Simulation summary

According to DFT (r2SCAN), Li on In's site in ZnInGaO4 (space group R3m) (remark: this charge state isn't settled) has a μ_Li in the PAW sphere at defect charge state q = +1 of 0.00 μB.
According to DFT (r2SCAN), a Li atom occupying an Al lattice site (LiAl) in wurtzite AlN (remark: the spin is unsure; this charge state isn't settled) has a μ_Li in the PAW sphere at defect charge state q = 0 of 0.03 μB.
According to DFT (r2SCAN), a Li atom occupying a Ti lattice site (LiTi) in rutile (TiO<sub>2</sub>) (remark: this charge state isn't settled) has a μ_Li in the PAW sphere at defect charge state q = 0 of 0.00 μB.